r2SCAN+rVV10 predicts that 4Hc-TaSe2 [P63mc] has a net magnetic moment μ of 0.26 μB/atom. r2SCAN+rVV10 predicts that Sr6PdP [No. 12] has a net magnetic moment μ of 0.10 μB/atom. r2SCAN+rVV10 predicts that MnMoSe4 [No. 8] has a net magnetic moment μ of 0.00 μB/atom.